Simulation summary

According to HSE06, neutral Ne in an interstitial position (Ne_{i}) in hexagonal HfZr6In (No. 187) (pure-element reservoirs, 24-atom supercell) (remark: doubtful: it includes the strain energy of another functional's geometry) has a formation energy of 4.54 eV.